Calculated properties

the Σ43 (556)[1-10] symmetric tilt grain boundary in bcc Ta / r2SCAN meta-GGA (remark: a lower structure may exist; may depend on the cell's size) / closest Ta-Ta approach 2.61 Å